[r²SCAN] tetragonal Na3SbS4: crystal density = 2.84 g/cm^3, E_hull (compound itself excluded from the hull) = -20 meV atom⁻¹, cohesive energy = 3.14 eV per atom
[r²SCAN] cubic PdRhY2 (space group Fm-3m, No. 225): crystal density = 7.78 g/cm^3, E_hull (compound itself excluded from the hull) = 17 meV atom⁻¹, cohesive energy = 5.33 eV per atom, DOS at the Fermi level = 0.51 per eV per atom